{"formula": "Ru(dmbd)(CO)3 adsorbed on Al-terminated RuAl(100) precovered with 14.9 Al per nm²", "case": "1.61 nm² cell, dmbd: 2,3-dimethylbutadiene", "xc": "rev-vdW-DF2", "remark": "an adsorbed state may be short-lived; the layer is metastable", "minimum adsorbate–surface Ru–Al distance [angstrom]": 2.64, "minimum adsorbate–surface C–Al distance [angstrom]": 2.01, "minimum adsorbate–surface O–Al distance [angstrom]": 1.85, "maximum Ru-C bond length within the adsorbate [angstrom]": 2.42, "length of the longest C-C bond within the adsorbed species [angstrom]": 1.50, "maximum C-O bond length within the adsorbate [angstrom]": 1.50}